Computed values

With r2SCAN+rVV10, we obtain for MgGa2SiN4 (space group I-42m, #121) a formation energy from the elements of -1.03 eV/atom.
With DFT-r2SCAN, we obtain for the (100) CsScO2 surface (space group Fd-3m, #227) (remark: perhaps lowered by a distortion) a surface energy of 0.76 J m-2.
Calculations on BeCdSi2P4 (space group I-4, #82) with DFT-r2SCAN yield a D_calc of 3.31 g/cm3, an energy relative to the most stable decomposition products of 47 meV/atom and an atomization energy per atom of 3.80 eV/atom.
With DFT-r2SCAN, we obtain for the (011) surface of GdTa3O9 (space group Pnma) a surface energy of 1.34 J m-2.